First-principles data

HfZrTiTe4Se2 in #8 by LDA (remark: doubtful: it includes the strain energy of another functional's geometry) → energy of mixing from HfZrTiTe6 and HfZrTiSe6 in the Cm structure -2.266 meV/atom